Computed values

r2SCAN gives In impurity in RhAl (space group Pm$\bar{3}$m) (rich limits set by the pure elements or spontaneous vacancies, ignoring other compounds) (remark: this method missed its lab check; may not be converged with the cell's size; this route is in doubt) a Rh-rich equilibrium activation enthalpy of diffusion via V_Rh, with its most stable site as the zero of energy of 9.52 eV and an Al-rich equilibrium activation enthalpy of diffusion via V_Rh, with its most stable site as the zero of energy of 4.17 eV.